DFT results

[r²SCAN+U] Mg₂Cr₂O₇ in C2/m, #12: first-order pressure coefficient of the electronic gap = 3.9 meV/GPa, calculated slope of Eg versus the natural logarithm of volume = -0.49 eV, calculated dE_g^dir/d ln V = -0.96 eV, slope of ln(magnetic moment) vs. ln(volume) = 0.48, incompressibility K = 125 GPa
[r²SCAN] Ti₂MoTc₃ in P4/mmm, #123: R at λ = 450 nm = 57 %, R at λ = 550 nm = 57 %, R at λ = 633 nm = 63 %, R at λ = 650 nm = 64 %
[r²SCAN] V₂NiSi₂ in C2/m, #12: worst-axis ρ0λ = 92.6 ×10⁻¹⁶ Ω m²
[r²SCAN] Sc₄CBi₂ in I4/mmm, #139: incompressibility = 74 GPa
[r²SCAN + spin-orbit coupling] TlCaHfF₇ in Cmcm, #63: valence-band spin splitting = 0.00 meV, k-linear spin-splitting coefficient of the valence band = 0.00 eV Å, energy separation of the spin-split conduction bands = 0.00 meV, spin-splitting strength α in the conduction band = 0.00 eV Å
[r²SCAN] Ba₃Sc₂TaO₉ in P-3m1, #164: worst-axis ρ0λ = 193 ×10⁻¹⁶ Ω m², charge-current spin polarization Pj = -100 %
[r²SCAN+rVV10] Ag2PbRuBr8 in P2/m: formation energy = -0.5 eV/atom
[r²SCAN] Zr4GeAs in P4/mcc: shear modulus G = 92.2 GPa, tensile modulus = 224 GPa, ν = 0.21, calculated density = 7.13 g cm⁻³, incompressibility K = 130 GPa, universal elastic anisotropy (AU) = 0.09